Computed values

Calculations on the band of the rock of CH3 bonded to Si (mixed with the antisymmetric Si-C stretch of CH3 bonded to Si; the 3rd highest in wavenumber of 3 such; 3 modes per cell) at the reacting site after the step SiMe3Cl → SiMe3* + Cl* on bare p(2x2) Si(100) slab with buckled Si–Si dimers (supercell cross-section 1.2 nm²) with r²SCAN+rVV10 (remark: the product may have lower forms) yield a harmonic wavenumber (intensity-weighted mean) of 695 cm-1 and a harmonic wavenumber with D in place of H of 545 cm-1.